Calculated properties

TiPtCuAl3 in Amm2, (010) surface, 5.5 Å film by DFT-r2SCAN → N(E) within ~0.2 eV of EF 0.533 states/eV per atom
Sn4C3Ge(11-20) surface in P3m1, trigonal, 5.6 Å film by DFT-PBE → N(E) within ~0.2 eV of EF 0.470 states/eV per atom
Ta2PdSe6 in C2/m, sheet, 2 layers by rev-vdW-DF2 → N(E) within ~0.2 eV of EF 0.152 states/eV per atom
SnSi3 in Pmma, orthorhombic by RPBE → N(E) within ~0.2 eV of EF 0.148 states/eV per atom
Ni3Si (trinickel silicide) in Pm-3m, cubic, (1 1 1) facet, 8.1 Å film by DFT (LDA) → N(E) within ~0.2 eV of EF 1.028 states/eV per atom
hcp Ru in P63/mmc by DFT-PBE → N(E) within ~0.2 eV of EF 0.781 states/eV per atom
NiPdGe2(1 0 0) surface in Pmn2_1, orthorhombic, 3.5 Å film by DFT-PBEsol → N(E) within ~0.2 eV of EF 0.595 states/eV per atom
MoP4 (molybdenum tetraphosphide) in C2/c, monoclinic, (0 0 1) facet, 10.8 Å film by DFT-PBEsol → N(E) within ~0.2 eV of EF 0.302 states/eV per atom
Sn4Ge3 in C2/m by SCAN → N(E) within ~0.2 eV of EF 0.429 states/eV per atom
NbPSe(1 0 0) surface in Immm, orthorhombic, 5.1 Å film by DFT-r2SCAN → N(E) within ~0.2 eV of EF 0.645 states/eV per atom
NiPtGe2(0 1 0) surface in P2_1/c, monoclinic, 8.9 Å film by DFT-r2SCAN → N(E) within ~0.2 eV of EF 0.379 states/eV per atom
CoRh(11-20) surface in P-6m2, hexagonal, 8.0 Å film by RPBE → N(E) within ~0.2 eV of EF 1.327 states/eV per atom, spin polarization P close to the Fermi level -33.99 %, maximum site-projected spin moment 2.091 μB